Computed values

compound  space group  case  method  longest distance from Ti to its first shell of neighbours [Å]  mean transverse strain [%]
ordered Zr₀.₅Ti₀.₅Te₂  P2/m, no. 10  -2% uniaxial strain parallel to [001]  r2SCAN+D3(BJ)  2.789  0.444